Simulation summary

r²SCAN predicts that Ga1 Ge1 Ti1 (I4₁/amd, tetragonal) has a density ρ of 6.65 g cm⁻³, a decomposition energy ΔE_d (compound minus competing phases) of 80 meV/atom, a cohesive energy (E_coh) of 4.19 eV/atom and a Fermi-level density of states of 0.27 per eV per atom.